## rhombohedral Li₂CsSbBr₆ (space group R3̄, #148)
PET-MAD-S 1.6 (machine-learned potential) results
B0: 13 GPa